DFT results

Task: estimate the r2SCAN+rVV10 result for trigonal Pt₂SSe₃ (space group #156).
Answer: N(E) within ~0.4 eV of EF 0.142 states/eV per atom

Q: What does PBEsol give for a neutral tantalum vacancy (Vac_Ta) in trigonal TaNb₃V₂C₃ (space group #156) (36 atoms/cell)?
A: The N(E) within ~0.4 eV of EF is 0.629 states/eV per atom.

Task: estimate the r2SCAN result for the (101) face of tetragonal HfNb₂Si₂ (space group #127) (10.8 Å slab).
Answer: calculated band gap 0.00 eV

Task: estimate the r2SCAN+D3(BJ)-ATM+SOC result for cubic HfPdAgAl (space group #216) (remark: doubtful: it includes the strain energy of another functional's geometry).
Answer: formation energy from the elements -0.48 eV atom⁻¹

Q: What does r2SCAN+SOC give for Ga substituting for Al in NbRu2Al (space group Fm-3m) (1 in 8)?
A: The energy of substitution is 0.64 eV.

Task: estimate the HSE06 result for TiZr8 (space group P6/mmm).
Answer: N(E) within ~0.4 eV of EF 0.721 states/eV per atom

Task: estimate the r2SCAN result for the (112̄0) face of hexagonal LaAuGe (space group #187) (6.6 Å slab).
Answer: N(E) within ~0.2 eV of EF 0.500 states/eV per atom

Q: What does r2SCAN+SOC give for a neutral aluminum-on-copper antisite (Al_Cu) (site 2 of 2) in tetragonal Ti₂RhPtCu₂Al₂ (space group #115) (32 atoms/cell)?
A: The N(E) within ~0.4 eV of EF is 0.463 states/eV per atom.